DD-PBE0 on HSE06 geometries gives C on Si's site next to Zn on Si's site in diamond cubic Si [Fd-3m] (charge 0, spin 1, about C3v symmetry, nucleus: Zn with 1 C at 2.08 Å and 3 Si at 2.55 to 2.56 Å, part of the defect, 2.55 Å from the atom with the most spin) (remark: the isotropic part lacks core polarization) a ⁶⁷Zn isotropic hyperfine interaction A_iso of -15.1 MHz and a b(⁶⁷Zn) (hyperfine convention A∥ = a + 2b) of -3.49 MHz.